Simulation summary

Ag$_6$Au$_2$CdZn$_3$ (No. 12) | GGA-PBEsol | D(E) averaged from about 0.4 eV below to about 0.4 eV above E$_F$ 0.272 states/eV per atom | highest phonon frequency at q = 0 for the cell used in the calculation 186.8 cm⁻¹ | mixing enthalpy with respect to P4/mmm AuAg$_2$Zn and P4/mmm CdAg$_2$Zn 2.668 meV/atom
Al2PSb (Pmc21), +1% biaxial strain in the (001) plane | r²SCAN | a-axis length 4.142 Å | length of lattice vector b 7.187 Å | unit-cell parameter c 6.724 Å | density ρ 3.430 g/cm^3 | average nearest-neighbor distance 2.466 Å | minimum first-shell distance around Al 2.391 Å
AlCoIrNi (No. 47) | LDA | net magnetic moment μ 0.11 μB/atom
CoMn (No. 123) | r²SCAN+rVV10 | calculated energy band gap 0.00 eV
BrCl$_3$KNa$_2$Tl (No. 6), -3% biaxial strain in the (001) plane | GGA-PBEsol | V/N 26.5 Å³ per atom
CGe$_4$Si$_5$ (No. 160) | r²SCAN+SOC | calculated energy band gap 0.00 eV
cristobalite-type BO$_4$P (No. 82) | MS2 | calculated energy band gap 8.02 eV
MoTa$_3$ (No. 10) | GGA-PBEsol | V/N 17.0 Å³ per atom
AsPRh$_3$ (No. 24), +2.4% biaxial strain in the (100) plane | r²SCAN | a-axis length 4.696 Å | length of lattice vector b 4.937 Å | unit-cell parameter c 12.90 Å | density ρ 9.205 g/cm^3 | average nearest-neighbor distance 2.386 Å | minimum first-shell distance around P 2.337 Å
RhTi$_2$ (No. 139), -3.6% biaxial strain in the (001) plane | SG4 | Fermi velocity averaged over the Fermi surface 4.592 10⁵ m/s | E$_{strained}$ − E$_{unstrained}$ 38.29 meV/atom | direction-averaged in-plane stress σ$_{ip}$ (positive for tension) -10.85 GPa
H$_2$HfS (No. 160) | PET-OMAD-S (machine-learned potential) | formation enthalpy -0.96 eV/atom
AlPS$_2$Se (No. 12) | HSE06+D3(BJ) | average electron effective mass 0.36 m_0